Compound & Symmetry & Case & Theory & Calculated bandgap energy [eV] \\
\hline
NiAuSnSb & P3m1 & (11-20) surface, 8.2 Å film & r2SCAN & 0.00 \\
SrInClBr$_{2}$ & P2$_{1}$/m, monoclinic & (010) slab, 11.8 Å thick & r²SCAN+SOC & 3.60 \\
La$_{3}$AuZn$_{2}$ & P4/mmm, tetragonal & (110) slab, 7.9 Å thick & HISS & 0.00 \\
LiBaBi & P4/nmm, tetragonal & (100) slab, 14.9 Å thick & HSE06 & 1.14 \\